Computed values

| formula | symmetry | system | functional | remark | result |
|---|---|---|---|---|---|
| Zn4HfSnO8 | F-43m, #216 | - | MACE-MPA-0 (machine-learned potential) | - | energy of formation -1.9 eV/atom |
| ordered CdBeS1.5Te0.5(11-20) surface | P3m1, #156 | 7.8 Å thick film | PBEsol | doubtful: it includes the strain energy of another functional's geometry | surface energy 0.1 J/m2 |